Simulation summary

r2SCAN+rVV10 gives rutile TiO2 (P42/mnm) a magnetization M of 0.00 Bohr magnetons per atom.